{"formula": "Pt/1T-HfSe2 monolayer with one upper-face Se monovacancy (one Pt atom, no substrate)", "xc": "r²SCAN+rVV10", "remark": "this method missed its lab check", "energy relative to an adatom on the pristine sheet (at the transition state for passing through) [eV]": -0.87}